Calculated properties

Formula  Method  Remark  Log10 of an upper bound on the high-pressure rate constant in s⁻¹ (200 °C)  Log10 of an upper bound on the high-pressure rate constant in s⁻¹ (300 °C)  Log10 of an upper bound on the high-pressure rate constant in s⁻¹ (400 °C)
the gas-phase reaction Si(SiH3)(OMe)3 → Si(OMe)3 + SiH3  a collision-limit estimate on r²SCAN-D4//PBE0-D3(BJ)  not checked against measurements  -15.7  -9.8  -5.7